LAK run on ordered Sn0.125Ge0.25Si0.625 (space group P-42m), +2% uniaxial strain along [001] finished: strain-induced change in total energy = 3.320 meV/atom, uniaxial stress σ (positive in tension) = 2.343 GPa
r2SCAN+D3(BJ)-ATM+SOC run on GeTiO4 (space group Cc), +2% biaxial strain in the (100) plane, other dimensions held finished: strain-induced change in total energy = 0.851 meV/atom, average in-plane stress (σxx + σyy)/2 (tensile > 0) = 0.335 GPa
r2SCAN run on RbCsMgBrCl3 (space group I4mm), +1% biaxial strain in the (001) plane finished: strain-induced change in total energy = 0.890 meV/atom, average in-plane stress (σxx + σyy)/2 (tensile > 0) = 0.442 GPa
r2SCAN run on Ag1 At4 In1 (space group I-4), +1.6% biaxial strain in the (001) plane finished: strain-induced change in total energy = 0.423 meV/atom, average in-plane stress (σxx + σyy)/2 (tensile > 0) = 0.088 GPa
SevenNet-l3i5 (machine-learned potential) run on GeSn9 (space group R3m), +3% biaxial strain in the (0001) plane, other dimensions held finished: strain-induced change in total energy = 11.97 meV/atom, average in-plane stress (σxx + σyy)/2 (tensile > 0) = 1.693 GPa
PBEsol run on Sr2TaNO3 (space group Cmcm), -3.6% biaxial strain in the (010) plane, other dimensions held (remark: doubtful: two programs disagree under PBEsol) finished: strain-induced change in total energy = 43.13 meV/atom
PBEsol run on Cd2SnGeP4 (space group I-4), +2.4% biaxial strain in the (100) plane finished: strain-induced change in total energy = 7.489 meV/atom, average in-plane stress (σxx + σyy)/2 (tensile > 0) = 2.077 GPa
PBEsol run on wurtzite BN, -3% uniaxial strain along [11-20] finished: strain-induced change in total energy = 16.57 meV/atom, uniaxial stress σ (positive in tension) = -30.41 GPa